orthorhombic Nb2O4Sr in Pbcm | strained cells' levels (r²SCAN, without spin-orbit coupling) | DP constant for holes: 3.6 eV
orthorhombic As2Be3Se2Si in Pmc2_1 | r²SCAN | enthalpy of formation: -0.60 eV atom⁻¹
tetragonal Cs2GeMgTe4 in I-42m | r²SCAN+rVV10 | κL along the highest-κ direction at 300 K (r2SCAN, BTE): 1.69 W/(m K)
tetragonal GeSnTe2Th2 in P4/nmm | r²SCAN | density: 8.76 g/cm^3 | formation energy ΔEcp relative to the most competing phases: 25 meV atom⁻¹ | cohesive energy: 5.04 eV atom⁻¹ | electronic density of states at the Fermi level N(EF): 0.21 per eV per atom
hexagonal Lu2Y in P6/mmm | r²SCAN | modulus of rigidity (G): 29 GPa | Young's modulus: 70 GPa
orthorhombic AgHgRbTe2(201) surface in Pnma | r²SCAN+rVV10 (remark: may be polar) | surface energy γ: 0.36 J/m2
rhombohedral BaLaO6ScZr in R3 | r²SCAN | density: 5.96 g/cm^3 | formation energy ΔEcp relative to the most competing phases: 41 meV atom⁻¹ | cohesive energy: 6.95 eV atom⁻¹
monoclinic LaSSe in P2_1/c | Boltzmann equation in the hybrid HSE06 (remark: k-mesh untested) | lattice thermal conductivity anisotropy ratio κ_max/κ_min at 300 K (BTE, HSE06): 1.13 | smallest principal value of the HSE06 BTE lattice thermal conductivity tensor at 300 K: 2.00 W/(m K) | Tr(κph)/3 at 300 K at the HSE06 level: 2.14 W/(m K)
rhombohedral CNSc2 in R-3m | r²SCAN (remark: the magnetic order is undecided) | magnetic moment per atom: 0.08 Bohr magnetons per atom
monoclinic Ba5Cu7K7O12 in Cm, temperature: 450 | HSE06 | lattice thermal cond. κ_latt ∥ c (T = 450 K, HSE06, Boltzmann eq.): 1.09 W/(m K)
orthorhombic InK5Se4 in Pbca, temperature: 300 | Boltzmann equation in PET-MAD, on a structure that the potential relaxed and DFT didn't | phonon ⟨Γ/ω⟩ at 300 K (MLIP, BTE): 8.68 %
trigonal Ca2F2Te4Y3 in P-3m1 | r²SCAN+rVV10 | modulus of rigidity (G): 28 GPa | Young's modulus: 72 GPa